{"formula": "V_O–H pair near the Al2O3/GaN(0001) heterointerface", "case": "depth 1.1 Å in a-Al2O3 from interface 2 with the N face (000-1) of GaN", "xc": "r²SCAN", "remark": "one site in one model; the defect moves or rebonds away from this site; a lower structure may be missing; the passivant doesn't stay bonded at the defect; includes a wider rearrangement of the stack; its depth differs with its charge; not checked against measurements", "binding energy of H relative to a free H atom (positive if bound), charge state +2 before and after binding [eV]": -0.31, "Eb vs. free H atom (EF = Ec of GaN, > 0 if bound) [eV]": 2.11}
{"formula": "P_Si + H near the 4H-SiC/SiO2 interface (polar faces)", "case": "in the 4H-SiC, 5.8 Å away from interface 1 with SiO2, Si face (0001)", "xc": "HISS", "remark": "one site in one model; the passivant doesn't stay bonded at the defect; not checked against measurements", "Eb(H) (free-atom reference, EF = EV of 4H-SiC, positive if bound) [eV]": 1.53, "energy released on binding a free H atom with the Fermi level in the middle of the 4H-SiC band gap [eV]": -0.07, "H binding energy Eb (free-atom reference, positive if bound, EF at the 4H-SiC CBM) [eV]": 1.77}